With r2SCAN+rVV10, we obtain for the ligand transfer F* + CH3COCl → Cl* + CH3COF, which hands Cl to a top Zn atom (originally bonded to 4 F and 1 O) on fluorinated wz-ZnO(10-10), 11.9 F nm⁻² (A = 1.34 nm² per surface cell) (remark: the surface is metastable, as it has a lower form) a net Bader charge on the reacting Zn atom at the saddle point of 1.43 e, a net Bader charge on the reacting F atom at the saddle point of -0.78 e, a net Bader charge on the reacting C atom at the saddle point of 1.27 e and a net Bader charge on the reacting Cl atom at the saddle point of -0.56 e.